## the reaction AlH(CH3)2* → Al(CH3)2* + H* on Al/Ir-terminated IrAl(110) precovered with 15.6 Ir per nm², 1.02 nm² cell
r²SCAN+rVV10//rev-vdW-DF2 results
remark: this method puts whole depositions too far uphill; a bond is so stretched that an adsorbate may be little more than its pieces; a pose with a barely broken bond is lower; an adsorbed state may be short-lived; it may split as it lands
reaction energy (each species adsorbed separately): -0.11 eV

## [Ga(C₂H₈N₂)₃]³⁺(aq), octahedral, singlet, ligand bound by 6 amine N; ligand, in any protonation state: ethylenediamine
ωB97M-V/SMD//B3LYP-D4 with no outer waters results
intrinsic atomic orbital charge on Ga: 1.15 e
mean intrinsic atomic orbital charge per ethylenediamine ligand: 0.62 e
intrinsic atomic orbital charge on the most positive H: 0.349 e

## amorphous oxide of Ga and Zn in the atomic ratio 1:1, 11 O atoms (those within 4 Å of the defect) at interstitial H (charge -1; as H on metal; nearest metals Zn at 1.6 Å, Zn at 1.8 Å, Ga at 2.9 Å, Zn at 3.2 Å and Zn at 3.3 Å)
DFT-r2SCAN results
remark: not checked against measurements; a learned potential made the glass; usually not the lowest form at this charge; without the cell's charged background, about 0.2 eV higher per unit of positive charge
mean initial-state O 1s binding-energy shift (relative to the same atoms without the defect): -0.04 eV

## α-Al₂O₃(11̄02) (hydroxylated, terminal OH 4.1/nm², bridging OH 4.1/nm²), ordered monolayer of the aminosilane C12H29NSi (O-H* + R-SiMe2(NMe2) → O-SiMe2R* + HNMe2, R = octyl), 2.05 molecules per square nanometre, with 1 in the computational cell
rev-vdW-DF2 results
remark: this kind of calculation missed its lab check; such changes were mostly too negative
change in work function on coating (the step in the vacuum level, with no band bending): 0.20 eV

## HfZrO4 (Pc), C on O's site next to Si on Hf's site, polar orthorhombic phase, Hf and Zr in alternate (001) planes, charge -1, spin 1/2, on the O site with 2 Hf and 2 Zr at a mean 2.19 Å, about C1 symmetry, nucleus: C with 1 Si at 1.87 Å, 2 Zr at 2.33 to 2.44 Å and 1 Hf at 2.35 Å, part of the defect and with the most spin
PBEsol on HSE06 geometries results
remark: this charge is never the stable one
isotropic ¹³C hyperfine coupling a: 52.8 MHz
axial ¹³C hyperfine coupling b (A∥ = a + 2b): 54.5 MHz
net spin on the atom (in its Voronoi cell): 0.645 electrons

## an O vacancy with added 2 H near the interface of Al2O3 on GaN(0001), 4.8 Å into the amorphous Al2O3 from interface 1, the Ga face, (0001), of GaN against Al2O3
DFT-HSE06 results
remark: one site in one model; a lower state of another sort isn't counted; a lower structure may be missing; the passivant doesn't stay bonded at the defect; a nearby site is lower; includes a wider rearrangement of the stack; not checked against measurements
binding energy (positive if bound) relative to 2 separate atoms of interstitial H 5.1 Å into the amorphous Al2O3 (Fermi level at the VBM of GaN): -2.68 eV

## bulk solid phase of HfF₄ (C2/c), etch reaction HfF4(s) + 4 H2O(g) → Hf(OH)4(g) + 4 HF(g)
ωB97M-V//r²SCAN+rVV10 results
remark: only r2SCAN+rVV10 has a lab check's verdict
overall reaction energy per atom removed: 4.89 eV

## bare CoSi2(111), ending in a Si-Co-Si trilayer, ordered monolayer of the thiol C4H10S (R-SH → RS* + ½ H2, R = butyl), 5.47 molecules per square nanometre, with 2 in the computational cell
rev-vdW-DF2 results
remark: this kind of calculation missed its lab check; such tilts were far too large
mean tilt of the tails from the surface normal: 2.5 degrees

## amorphous In-Ga-Zn-O (In:Ga:Zn = 5:1:6), In atom (bonded to 6 O; to 5 O without the defect; 3.56 Å from the defect) at an O vacancy with one H 2.5 Å away (charge -1; as H on metal; the missing O was bonded to 3 In; the metals nearest to the vacant site are In at 1.9 Å, In at 2.2 Å, In at 2.4 Å, In at 2.5 Å and Ga at 3.6 Å)
HSE06 on r²SCAN geometries results
remark: such values missed their lab check, which had only other elements; a learned potential made the glass; it may ionize in a larger cell; metals trap two of the electrons, and in HSE06 such forms are almost never as stable as charge +1; includes a lasting rearrangement of the glass
quadrupole coupling C_Q of ¹¹⁵In: -132 MHz

## freestanding ZrO₂ membrane with (001) faces and 6 cation layers, derived from the antipolar orthorhombic Pbca polymorph, orientation indexed to a 10.1 × 5.3 × 5.1 Å cell, clean slab, 1 substitutional Ti at Zr sites in each 53 Å² lateral cell, dopants in cation layer 1 from the surface
r²SCAN on r²SCAN+rVV10 geometries results
remark: the same calculation in r2SCAN+rVV10 missed its lab check
segregation energy from the film's middle (negative if favorable): -0.924 eV per Ti

## the gas-phase ligand exchange WH3Cl2 + AlH3 → WH4Cl + AlH2Cl
ωB97M-V//ωB97X-D3(BJ) results
remark: not checked against measurements; one step's saddle wasn't found in DFT; part of the path wasn't followed, so the barrier may be higher; strong spin-orbit coupling is left out
transition-state enthalpy at 298 K (relative to the separated reactants, doublet path, step 1 of 2): -137.5 kJ/mol

## HfO₂/SiO₂ bilayer on (110) silicon, Hf atom (bonded to 5 O at 1.92 to 2.15 Å; 2.1 Å from the defect's centre; 0.3 Å into the amorphous SiO2 from the SiO2/HfO2 interface nearest the channel's upper face) at an O vacancy (charge +1; spin moment 1 μB; 1.5 Å into the amorphous HfO2 from the SiO2/HfO2 interface nearest the channel's upper face) in a stack
DFT-HSE06 results
remark: one small model of the interface
intrinsic-atomic-orbital (IAO) charge of Hf (ground state): 1.58 e

## SiO₂/Si(110) interface, O atom (bonded to 1 Si at 1.60 Å and 1 P at 1.61 Å with an angle of 146°; bonded to the added P; 2.9 Å into the amorphous SiO2 from the interface) at a Si dangling bond (backed by three O) with P in place of the Si (charge 0; 4.3 Å into the amorphous SiO2 from the interface) in a stack
DFT-HSE06 results
remark: one small model of the interface
intrinsic-atomic-orbital (IAO) charge of O (ground state): -0.87 e

## Ru(C2H5)Cp(CO)2_ads → Ru(C2H4)Cp(CO)2_ads + H_ads on Ru(101̄5) precovered with 8.9 nm⁻² NH, cell cross-section 1.69 nm^2
harmonic transition-state theory on RPBE//rev-vdW-DF2 results
remark: may be too fast, as any rise to the separated fragments isn't counted
log10 of the reaction probability per collision from the gas (300 °C, if the layer doesn't block it): -26.8

## gaseous GeCl2(OMe2), name: dichloro(dimethyl ether)germanium
G0W0@ωB97X-D3(BJ)//ωB97X-D3(BJ) results
binding energy of occupied level 13 (counted from the highest, with levels of like energy grouped): 17.6 eV
binding energy of occupied level 14 (counted from the highest, with levels of like energy grouped): 18.2 eV

## insertion reaction CuI + SiF₂ → Cu(SiF₂I) in the gas phase
ωB97M-V//ωB97X-D3(BJ) results
Eckart tunneling factor at the highest transition state (100 °C): 1
Eckart tunneling factor at the highest transition state (200 °C): 1
Eckart tunneling factor at the highest transition state (300 °C): 1
Eckart tunneling factor at the highest transition state (400 °C): 1

## amorphous oxide of In and Zn in the atomic ratio 1:3, Zn atom (bonded to 3 O; to 4 O without the defect; 2.29 Å from the defect) at an O vacancy holding two H (charge 0; as two H on metals; the missing O was bonded to 4 Zn; nearest metals Zn at 1.7 Å, Zn at 2.0 Å, Zn at 2.5 Å, Zn at 3.1 Å and Zn at 3.4 Å)
LAK on r²SCAN geometries results
remark: such values missed their lab check; a learned potential made the glass; includes a lasting rearrangement of the glass; the sign means little, as η is near 1
quadrupole coupling C_Q of ⁶⁷Zn: 47.4 MHz

## monoclinic ZrO2 (P21/c), Mg on Zr's site, net spin 1 μB at charge -1 and 0 μB at charge -2
DD-r²SCAN results
remark: one charge is never the lowest (negative U); such values missed their lab check
vertical emission energy if radiative (electron capture at charge -1): 3.04 eV

## monoclinic hafnium(IV) oxide (No. 14), Sn_Hf-Ta_Hf associate, M_tot = 0 μ_B at q = +1, M_tot = 1 μ_B at q = 0, metastable state at q = 0
DD-r²SCAN results
remark: one charge is never the lowest (negative U)
transition level above valence band (+1/0): 5.02 eV
transition level below conduction band (+1/0): 1.56 eV

## otherwise hydrogen-terminated Si(001) 2x1 surface, reaction AsHC(CH3)3* → AsH2* + CH2C(CH3)2(g) (β-hydride elimination; the group's β H atom goes to the As atom that bore the alkyl) at the two atoms of one dimer (Si-AsHC(CH3)3 and Si-H), periodic surface cell, 2.36 nm²
RPBE//r²SCAN+rVV10 results
remark: not checked against measurements
reaction energy (to the separated products): 0.20 eV
reaction energy (to the adsorbed products, before desorption): 0.31 eV
desorption energy of the gaseous product: -0.11 eV

## Si₄₄O₆₆ model of amorphous SiOₓ with x = 1.5, one N2 molecule, most stable site in a single supercell, center 3.05 Å from the nearest unperturbed host atom, shortest guest–host distance d(N–O) = 2.95 Å
rev-vdW-DF2 on r²SCAN+rVV10 geometries results
remark: not checked against measurements; the glass is a bond-switching model
solution energy (from the free gas, negative if bound): -0.27 eV

## O vacancy near the interface of SiO₂ on the polar faces of GaN, 1.1 Å into the amorphous SiO2 from interface 2, the N face, (000-1), of GaN against SiO2, total charge 0, reaction: Si-Si + H2 → Si-H + H-Si
r²SCAN+rVV10 results
remark: one path at one site in one model; not checked against measurements
energy of the initial state relative to the neutral site alone and H2 in the gas: -0.11 eV
energy of the transition state relative to the neutral site alone and H2 in the gas: 2.34 eV
energy of the final state relative to the neutral site alone and H2 in the gas: 0.56 eV

## non-crystalline Ta₂O₅ with 4.7 surface OH per nm², reaction O-H* + O-AlMeCl* → (O)2AlCl* + CH4 (later ligand exchange; following O-H* + AlMe2Cl → O-AlMeCl* + CH4; the grafted Al is bonded to one O and two OH of the surface), periodic surface cell, 1.27 nm²
RPBE//r²SCAN+rVV10 results
remark: not checked against measurements; one patch of a glass that a learned potential made
reaction energy (to the separated products): -0.63 eV
reaction energy (to the separated products, at the best site found): -0.89 eV
reaction energy (to the adsorbed products, before desorption): -0.54 eV
desorption energy of the gaseous product: -0.10 eV

## amorphous GeS2, one CO molecule, at one cell's bottleneck, centred 2.52 Å from the nearest atom of the undisturbed glass, closest contact C to S 2.91 Å
rev-vdW-DF2 on r²SCAN+rVV10 geometries results
remark: not checked against measurements; a learned potential made the glass; one of the path's saddles is unconfirmed, so the barrier may be too low
barrier to permeation (highest point of the easiest path through the glass, relative to the free gas): 0.40 eV
barrier to diffusion (highest point of the easiest path through the glass, relative to the lowest site): 0.68 eV

## h-boron nitride, Al_B-Be_B associate, at the measured lattice, charge 0, spin 1/2, about C1 symmetry, nucleus: N with 1 B at 1.41 Å, 1 Be at 1.59 Å and 1 Al at 1.79 Å, with the most spin
r²SCAN on HSE06 geometries results
quadrupole coupling eQVzz/h of ¹⁴N: 4.80 MHz
net spin on the atom (in its Voronoi cell): 0.651 electrons

## sphalerite (zinc monosulfide), Auᵢ
DFT-r2SCAN results
remark: this charge state isn't settled
distance from the Au atom to its nearest neighbour, S (charge 0): 2.27 Å
distance from the Au atom to its nearest neighbour, S (charge -1): 2.28 Å

## zinc-blende gallium monophosphide (No. 216), Ga_P, lowest-energy configuration for each charge state
DFT-HSE06 results
remark: not checked against measurements
lowest principal value of the elastic dipole (positive if it expands the crystal) (charge -1, Fermi level at the valence band top): 0.5 eV
middle principal value of the elastic dipole (positive if it expands the crystal) (charge -1, Fermi level at the valence band top): 6.8 eV
highest principal value of the elastic dipole (positive if it expands the crystal) (charge -1, Fermi level at the valence band top): 6.8 eV

## clean AlAs(110), reaction Si2H6(g) → SiH3* + SiH3* (dissociative adsorption; SiH3 goes to the Al atom and SiH3 to the As atom) at two bonded surface atoms (bare Al and bare As), 1.36 nm² cell
r²SCAN+rVV10 results
remark: its k-points omit Γ, so the gap may be too wide
highest occupied level of the slab (before the step, relative to vacuum): -5.82 eV
lowest unoccupied level of the slab (before the step, relative to vacuum): -3.97 eV

## Hf₀.₅Zr₀.₅O₂ in the polar orthorhombic Pca2_1 structure with Al replacing 6.25% and Gd replacing 6.25% of the cations, charge-balanced by vacancies on 3.12% of the O sites, zero pressure, one Hf₁₄Zr₁₄Al₂Gd₂O₆₂ SQS
HSE06 on r²SCAN+rVV10 geometries results
remark: not checked against measurements; 4f levels left out
theoretical band gap (counting any defect levels): 5.14 eV

## amorphous In-Ga-Zn-O (In:Ga:Zn = 4:1:1), O atom (bonded to 2 In and 1 Ga; 2.74 Å from the defect) at an O vacancy holding one H (charge -1; as H on metal; the missing O was bonded to 2 In, 1 Ga and 1 Zn; nearest metals Zn at 2.0 Å, In at 2.2 Å, In at 2.3 Å, Ga at 2.5 Å and Ga at 3.3 Å)
LAK on r²SCAN geometries results
remark: such values missed their lab check; a learned potential made the glass; it may ionize in a larger cell; metals trap two of the electrons, and in HSE06 such forms are almost never as stable as charge +1
quadrupole coupling C_Q of ¹⁷O: 4.43 MHz

## (112̄0) 4H-SiC with a nitrided SiO₂ dielectric, O atom (bonded to 2 Si at 1.60 to 1.62 Å with an angle of 123°; 5.4 Å from the defect's centre; 3.3 Å into the amorphous SiO2 from the other interface) at interstitial H (charge -1; 3.5 Å into the amorphous SiO2 from the interface) in a stack
PBEsol ΔSCF on HSE06 geometries results
remark: atoms' shifts narrowly missed their lab check; one small model of the interface
core-level O 1s binding-energy shift (relative to the same atom without the defect): -0.49 eV
initial-state part of the O 1s shift (relative to the same atom without the defect): -0.49 eV
final-state (screening) part of the O 1s shift (relative to the same atom without the defect): 0.00 eV

## cubic magnesium monoxide (MgO) (No. 225), Al_Mg-B_Mg associate, lowest-energy configuration for each charge state
DFT-HSE06 results
remark: the supercell may bias an open shell's anisotropy; not checked against measurements
transition level above the valence band top at a hydrostatic volume change of -1.5% (+2/+1): 5.393 eV
transition level above the valence band top at a hydrostatic volume change of +1.5% (+2/+1): 5.457 eV
transition level above the valence band top at -2% biaxial strain in the (001) plane in the most favourable orientation (+2/+1): 5.327 eV
transition level above the valence band top at +2% biaxial strain in the (001) plane in the most favourable orientation (+2/+1): 5.457 eV
transition level above the valence band top at -1% strain under uniaxial stress along [110] in the most favourable orientation (+2/+1): 5.361 eV
transition level above the valence band top at +1% strain under uniaxial stress along [110] in the most favourable orientation (+2/+1): 5.376 eV